WNCl3 (#2) was studied in r²SCAN+rVV10, where its average electron effective mass equals 5.70 m_e.